Computed values

crystal, symmetry, theory, result
Fe-1212 (Cu₂FeO₇Sr₂Y), "Ima2, orthorhombic", r2SCAN+U, average volume per atom 13 Å^3/atom
Co₃H₄Mn, "Pm3̄m, cubic", r²SCAN, mean atoms-in-molecules (AIM) charge on Mn 0.82 e; mean atoms-in-molecules (AIM) charge on Co 0.22 e; mean atoms-in-molecules (AIM) charge on H -0.37 e